SnInS₂ [No. 2]
functional: DFT-HSE06
computed E_g^dir: 1.08 eV
computed band gap with SOC: 0.84 eV
computed minimum direct band gap with spin-orbit coupling: 1.06 eV

titanium trichloride [No. 12]
functional: DFT-HSE06
computed E_g^dir: 2.66 eV

C₇H₅NdO₇S [No. 2]
functional: DFT-HSE06
remark: 4f levels left out
computed E_g^dir: 4.41 eV

Rb2HgPdF6 [Fm-3m]
functional: DFT-HSE06
computed E_g^dir: 2.72 eV